{"formula": "monoclinic (P21/c) ZrO2 with K on 6.25% of the cation sites and compensating vacancies on 4.69% of the O sites", "case": "stress-free, one quasi-random Zr30K2O61 cell", "xc": "r2SCAN", "orientationally averaged static dielectric constant, clamped cell": 19.8, "ε_min^S (static, smallest principal value)": 16.5, "intermediate principal clamped static permittivity ε^S": 21.2, "largest principal static dielectric constant at fixed strain": 21.6}
{"formula": "bare NiSi(010), in the setting Pnma, whose b is the shortest axis", "case": "Al atom (bonded to 3 C, and to 2 Ni of the surface) of intact adsorbed AlMe3, coverage 0.89 per nm²", "xc": "RPBE ΔSCF on r²SCAN+rVV10 geometries", "remark": "not checked against measurements; the thin slab distorts; the surface is metastable, as it has a lower form; at best metastable, as a reacted form is lower", "core-level Al 2p3/2 binding-energy shift (relative to Al bonded to 3 C in gaseous AlMe3, after adding the adsorbate-free surface's work function) [eV]": -1.83}
{"formula": "amorphous Si₃N₄ with 4.3 NH₂/nm² and 4.3 NH/nm²", "case": "band of the antisymmetric Si-N stretch of NH bonded to two Si (one mode per cell), computational cell 1.2 nm² in area", "xc": "r²SCAN+rVV10", "remark": "one small patch, and a learned potential made the glass", "bond length averaged over the stretching bonds [Å]": 1.694, "longitudinal Cartesian force constant between the bonded atoms [eV/Å²]": 22.2, "assigned motion's contribution to the vibrational band [%]": 56}
{"formula": "amorphous WO3 with 4.1 OH per nm² (a model of tungsten's native oxide)", "case": "Hf(NO3)4 adsorbed, 1.46 nm² cell", "xc": "r²SCAN+rVV10", "remark": "one patch of a glass that a learned potential made", "dipole moment change per cell upon adsorption (positive end outward = positive) [e Å]": -0.35, "zero-point correction to the adsorption energy, ΔE_ZPE [eV]": 0.05, "entropy change on adsorption (harmonic approximation, 250 °C, 1 bar) [J/(mol K)]": -226}
{"formula": "amorphous SiO2 with 4.1 OH per nm²", "case": "C atom (in a molecule with no bond to the surface; bonded to 2 H, O and C; C-O 1.44 Å, C-C 1.51 Å) of intact adsorbed (3-aminopropyl)triethoxysilane, coverage 0.69 per nm²", "xc": "HSE06 ΔSCF on r²SCAN+rVV10 geometries", "remark": "not checked against measurements; one small patch, and a learned potential made the glass; the surface is metastable, as it has a lower form", "core-level C 1s binding-energy shift (relative to C bonded to 2 H, O and C in gaseous APTES) [eV]": 0.13}
{"formula": "gaseous Y(acnac)3", "case": "acnac: 4-methylamino-3-penten-2-onato", "xc": "PBE0-D3(BJ)", "molecular dipole moment [D]": 2.13, "highest occupied molecular orbital eigenvalue, ε_HOMO [eV]": -5.68, "calculated ε_LUMO − ε_HOMO [eV]": 4.81, "zero-point correction [kJ mol⁻¹]": 1204.0, "standard molar entropy at 298 K [J/(mol K)]": 818, "strongest infrared absorption peak, harmonic wavenumber [1/cm]": 1574}
{"formula": "monoclinic HfO₂", "case": "O vacancy complexed with a N-on-O substitution, charge +1, on the O site with 3 Hf at 2.04 to 2.14 Å and the O site with 4 Hf at 2.14 to 2.25 Å, atom: O with 4 Hf at 2.02 to 2.29 Å, 4.1 Å from the defect", "xc": "r²SCAN ΔSCF", "remark": "such values missed their lab check", "oxygen 1s core-electron binding energy minus its value at the same site in the defect-free lattice [eV]": 0.58, "O 1s core-level binding energy shift relative to the average over O sites in the perfect crystal [eV]": 0.82, "O 1s initial-state CLS vs. the equivalent site in defect-free bulk [eV]": 0.58, "final-state contribution to the O 1s core-level shift relative to the same site in the perfect crystal [eV]": 0.00}
{"formula": "reactant complex of the gas-phase reaction MoCp2 + HOSiH2OSiH2OH → MoH(OSiH2OSiH2OH)Cp2", "case": "triplet; second reactant: a molecular model of a pair of neighbouring silanols; surface modeled: silica", "xc": "ωB97M-V//ωB97X-D3(BJ)", "remark": "not checked against measurements", "ΔH(298 K) relative to separated reactants [kJ mol⁻¹]": -46.1}
{"formula": "the gas-phase dissociation BBr3⁺ → BBr2 + Br⁺", "xc": "ωB97M-V//ωB97X-D3(BJ)", "remark": "not checked against measurements", "reaction energy for dissociation at 0 K [eV]": 5.58}
{"formula": "C₂H₄ on Si(100)-(2×1) bearing an OH–H pair on every dimer in the same-side (non-alternating) arrangement along the row", "case": "coverage 0.85 per nm², reacted: 2 of its C on 1 Si, inserted into a surface bond, and in the surface 1 Si-Si bond opened", "xc": "r²SCAN+rVV10", "remark": "not checked against measurements; other products may be lower", "reactive chemisorption energy, gas-phase reference (negative = exothermic) [eV]": -1.37}
{"formula": "rhombohedral AlF₃", "case": "Cu-on-Al substitution", "xc": "r2SCAN", "remark": "this charge state isn't settled", "copper Bader net charge at a total defect charge of +1 [e]": 1.87}
{"formula": "oxidation of the Si-Si linkage in SiH₂(OH)-SiH₂SiH₃ (a molecular model of silicon) in aqueous media with H₂O₂ as the oxidant", "case": "3 additional explicit water molecules, 1 M etchant, stepwise oxidation", "xc": "ωB97M-V/SMD//B3LYP-D4", "remark": "this method missed its lab check", "ΔG‡ at 25 °C (maximum rise in G from the reactants or any prior minimum) [kJ mol⁻¹]": 107.3, "lg(k/s⁻¹) per bond from Eyring theory at 25 °C and c(etchant) = 1 mol/L": -6.0, "common logarithm of the per-bond second-order rate constant k2 in L mol⁻¹ s⁻¹ (Eyring theory, 25 °C, infinite dilution)": -6.0}
{"formula": "Ru(0001): cyclo[CH₂CH₂CH₂CH₂CH₂CH₂CHCH]* → cyclo[CH₂CH₂CH₂CHCH₂CH₂CHCH]* + H*", "xc": "r²SCAN+rVV10//rev-vdW-DF2", "remark": "the same calculation in rev-vdW-DF2 missed its lab check", "activation energy from the adsorbed reactant [eV]": 0.72, "ETS − E(gas-phase reactant) [eV]": -1.54}
{"formula": "aqueous [As(C₆H₄O₂)(OH)] complex", "case": "trigonal pyramidal, singlet, ligand bound by 2 phenolic O; ligand, in any protonation state: catecholate", "xc": "ωB97M-V/SMD//B3LYP-D4 with 12 explicit outer waters", "net intrinsic atomic orbital charge of the outer-sphere water molecules [e]": -0.12}
{"formula": "gas-phase reaction Ge(tBu)Cl3 → GeCl3 + tBu", "xc": "a collision-limit estimate on PBE0-D3(BJ)", "remark": "not checked against measurements", "upper-limit estimate of log10(k∞ / s⁻¹) at T = 200 °C": -11.0, "upper-limit estimate of log10(k∞ / s⁻¹) at T = 300 °C": -5.4, "upper-limit estimate of log10(k∞ / s⁻¹) at T = 400 °C": -1.6}
{"formula": "free pair of neutral boron and palladium atoms", "case": "lowest of the calculated electronic states", "xc": "scalar-relativistic r²SCAN", "HOMO energy at 0.125 Å [eV]": -5.26, "HOMO energy at 0.15 Å [eV]": -5.22, "HOMO energy at 0.2 Å [eV]": -4.52, "HOMO energy at 0.25 Å [eV]": -3.28, "HOMO energy at 0.3 Å [eV]": -3.33, "HOMO energy at 0.35 Å [eV]": -3.48}
{"formula": "AlEt3 adsorbed on hydroxylated wurtzite ZnO(10-10), with 3.0 terminal OH, 3.0 bridging OH and 3.0 H2O per nm²", "case": "adsorbed as the whole molecule, 0.75 per square nanometre", "xc": "RPBE-D3//r²SCAN+rVV10", "remark": "not checked against measurements; counts from the monomer, though the vapour can be largely dimers; a bond of the surface opens", "adsorbate binding energy Eb (more negative = stronger binding) [eV]": -1.67}
{"formula": "the gas-phase reaction HfCp2Cl2 + Si(OH)2(OSiH3)2 → Hf(OSi(OH)(OSiH3)2)CpCl2 + CpH", "case": "second reactant: a molecular model of a geminal silanol; surface modeled: silica", "xc": "PW6B95-D3(BJ)//ωB97X-D3(BJ)", "remark": "not checked against measurements", "ΔHr(T = 298 K) [kJ mol⁻¹]": -16.7}
{"formula": "MoCl2 adsorbed on Mo(110) precovered with 5.3 C per nm²", "case": "1.12 nm² cell", "xc": "rev-vdW-DF2", "remark": "the surface itself rearranges; the layer has a lower arrangement that the search missed", "nearest-neighbor distance from adsorbate Mo to surface Mo [Å]": 2.48, "minimum adsorbate–surface Cl–Mo distance [Å]": 2.39, "maximum Mo–Cl bond distance in the adsorbate [Å]": 2.47}
{"formula": "Rh(CH₃C(CH₂)CH₃)F₅* → RhF₅* + CH₃C(CH₂)CH₃* on the Al/Rh-terminated RhAl(110) surface", "xc": "optB88-vdW//rev-vdW-DF2", "remark": "the same calculation in rev-vdW-DF2 missed its lab check; only an estimate, as no saddle converged", "activation energy from the adsorbed reactant [eV]": 0.38}
{"formula": "oxygen-deficient ferroelectric o-phase HfO₂ (Pca2_1), uncompensated, O-site vacancy fraction 1.56%", "case": "σ = 0, Hf₃₂O₆₃ cell, uniform +P → tetragonal → −P switching", "xc": "r²SCAN+rVV10", "average volume per cation in the transition-state structure [Å³]": 33.09, "calculated bandgap energy (at the transition state) [eV]": 1.98}
{"formula": "organosilicate glass (SiCOH) in porous form (methyl:Si = 2:3, cell formula Si₂₇C₁₈O₄₅H₅₄)", "case": "one CO molecule, at the minimum-energy site of one simulation cell, centre 3.03 Å from the closest atom of the guest-free glass, closest contact O···H = 2.77 Å", "xc": "PBE0-D3(BJ) on r²SCAN+rVV10 geometries", "remark": "not checked against measurements; the glass is a bond-switching model", "solution energy E_sol (gas-phase reference, negative = bound) [eV]": -0.30}
{"formula": "perovskite LaAlO3", "case": "(110) film at 0% biaxial strain, space group C2/c, pseudocubic axes a ≤ b", "xc": "LDA", "remark": "the same calculation in PBEsol on the r2SCAN+rVV10 structure missed its lab check; its symmetry isn't settled", "ε∞ along a": 4.75, "high-frequency dielectric constant along b": 4.75, "optical permittivity ε∞ along c": 4.77}
{"formula": "bare W(110)", "case": "surface W atom (bonded to H and 10 W, and to C of the adsorbate; 0.1 Å above the adsorbate-free surface's top heavy atom; one of 4 alike) beside intact adsorbed RuCp2, coverage 0.88 per nm²", "xc": "r²SCAN+rVV10", "remark": "partly dissociated, with a bond stretched by over 18%", "W-H bond distance [Å]": 2.02, "shortest W–W bond length [Å]": 2.69, "max. W-W bond distance [Å]": 3.17, "surface–adsorbate W–C bond length [Å]": 2.29}
{"formula": "amorphous oxide of Ga and Zn in the atomic ratio 2:1", "case": "O atom (bonded to 2 Ga and 1 Zn; 3.02 Å from the defect) at an O vacancy holding one H (charge +1; as H on metal; the missing O was bonded to 3 Ga; nearest metals Ga at 1.9 Å, Ga at 2.4 Å, Ga at 2.6 Å, Ga at 3.0 Å and Zn at 3.3 Å)", "xc": "r2SCAN", "remark": "such values missed their lab check; a learned potential made the glass; includes a lasting rearrangement of the glass", "NQCC C_Q for ¹⁷O [MHz]": -5.27, "EFG tensor asymmetry": 0.45}
{"formula": "zinc blende Si₀.₅Ge₀.₅", "case": "N-on-Si substitution, an ordered alloy, charge 0, spin 1/2, about Td symmetry, nucleus: Ge with 4 Si at 2.40 to 2.41 Å, 7.05 Å from the atom with the most spin, mean of 12 alike", "xc": "PBEsol on HSE06 geometries", "Voronoi atomic spin population ρ [electrons]": 0.002}
{"formula": "solid Sn(C5H11)2Cl2 (C5H11 has SMILES [CH2-]CCCC)", "case": "molecular crystal, space group P212121, 4 formula units per primitive cell, an ordered model of a disordered crystal", "xc": "r²SCAN+rVV10//rev-vdW-DF2", "remark": "the same calculation in rev-vdW-DF2 missed its lab check on differences between like compounds", "static sublimation energy without vibrational contributions [kJ mol⁻¹]": 126.2, "approximate solid-to-gas enthalpy change at 298 K (static energy change − 2RT) [kJ mol⁻¹]": 121.3}
{"formula": "La1 Rh3", "sg": "P6₃/mmc", "case": "r2SCAN-optimized geometry", "xc": "LAK + Boltzmann transport with a constant mean free path", "remark": "the same calculation in r2SCAN missed its lab check", "apparent carrier concentration from the magnitude of the mean Hall coefficient at 295 K [×10²² cm⁻³]": 9.23, "μ_Hall/ℓ (T = 295 K, MFP ℓ in nm) [cm²/(V s)]": 0.517}
{"formula": "lanthanum-doped o-HfO₂ (Pbcn), dopant content 12.5% of cation sites, compensating oxygen-vacancy content 3.12% of oxygen sites", "case": "stress-free, Hf₂₈La₄O₆₂ SQS supercell, one configuration", "xc": "r²SCAN+rVV10", "average effective coordination number of La": 6.7, "d_mean(La), bond length [Å]": 2.403, "average effective coordination number of Hf": 6.0, "d_mean(Hf), bond length [Å]": 2.102, "average effective coordination number of O": 3.0, "d_mean(O), bond length [Å]": 2.118}
{"formula": "Ge₀.₈₇₅Sn₀.₁₂₅(001) 2×1, H-covered, strained to Ge, −1.9%", "case": "reaction H* + H* → H2(g) (recombinative desorption) at neighbouring atoms of two dimers in one row (Ge-H and Ge-H), slab model with a 2.56 nm² lateral cell", "xc": "transition-state theory on r²SCAN+rVV10", "remark": "this method missed its lab check on barriers; one random arrangement of the alloy", "common logarithm of the reaction rate constant over the barrier (s⁻¹) at T = 300 °C": 0.4, "common logarithm of the reaction rate constant over the barrier (s⁻¹) at T = 400 °C": 2.4, "common logarithm of the reaction rate constant over the barrier (s⁻¹) at T = 500 °C": 3.8}
{"formula": "the reactant complex of the gas-phase reaction WCl5 + Si(OH)2(OSiH3)2 → W(OSi(OH)(OSiH3)2)Cl4 + HCl", "case": "doublet; second reactant: a molecular model of a geminal silanol; surface modeled: silica", "xc": "r²SCAN-D4//ωB97X-D3(BJ)", "remark": "not checked against measurements; strong spin-orbit coupling is left out", "ΔH(298 K) relative to separated reactants [kJ mol⁻¹]": -82.0}
{"formula": "Rh", "sg": "Fm3̄m", "case": "(111) cleavage with N occupying interstitial sites on the fracture plane, N areal density 4.0 nm⁻², i.e. 1 per 4 in-plane primitive cells, uncharged cell, interlayer spacing 2.19 Å at the cut", "xc": "r²SCAN+rVV10 on r²SCAN geometries", "remark": "not checked against measurements", "W_sep(with N) − W_sep(pure) per N atom for rigid cleavage [eV]": -1.81, "σ_max of the rigid traction–separation curve (estimated at the r²SCAN peak position) [GPa]": 31.1, "relative shift of the maximum traction from the pure-crystal value, estimated at the opening of maximum traction in r2SCAN [%]": -16.0}